DFT results

monoclinic Sc$_{2}$Cl$_{3}$ [C2/m, No. 12] by r2SCAN+rVV10 → magnetic moment per atom 0.00 μB per atom
KGeF5 [P212121] by r²SCAN → magnetic moment per atom 0.00 μB per atom
Hg2PI [P-4m2] by r²SCAN → magnetic moment per atom 0.00 μB per atom
MoReO2Br4 [Cm] by optB86b-vdW → magnetic moment per atom 0.00 μB per atom
hexagonal Ba$_{2}$AgPI$_{2}$ [P6$_{3}$/mmc, No. 194] by r2SCAN+rVV10 → magnetic moment per atom 0.00 μB per atom
monoclinic CaBiO$_{2}$Br [C2/m, No. 12] by r2SCAN+rVV10 → magnetic moment per atom 0.00 μB per atom
rhombohedral Y$_{2}$N [R$\bar{3}$m, No. 166] by r²SCAN → magnetic moment per atom 0.00 μB per atom
hexagonal HgNb$_{3}$S$_{6}$ [P$\bar{6}$m2, No. 187] by GGA-PBEsol → magnetic moment per atom 0.00 μB per atom
tetragonal NaHgIn$_{2}$ [P4/mmm, No. 123] by r²SCAN → magnetic moment per atom 0.00 μB per atom
monoclinic ThOCl$_{2}$ [P2$_{1}$/m, No. 11] by r2SCAN+rVV10 → magnetic moment per atom 0.00 μB per atom
tetragonal K$_{2}$MgPd$_{2}$ [P4/nmm, No. 129] by GGA-PBEsol → magnetic moment per atom 0.00 μB per atom
cubic Pt$_{3}$In$_{7}$ [Im$\bar{3}$m, No. 229] by r²SCAN → magnetic moment per atom 0.00 μB per atom
rhombohedral ordered Ga$_{0.2}$Al$_{0.8}$ [R$\bar{3}$m, No. 166] by r²SCAN → magnetic moment per atom 0.00 μB per atom
Ca2ReH7 [Imm2] by r²SCAN → magnetic moment per atom 0.00 μB per atom
orthorhombic Rb$_{2}$CuVS$_{4}$ [Fddd, No. 70] by r2SCAN+rVV10 → magnetic moment per atom 0.00 μB per atom
rhombohedral Ti$_{2}$PTe$_{2}$ [R$\bar{3}$m, No. 166] by optB86b-vdW → magnetic moment per atom 0.00 μB per atom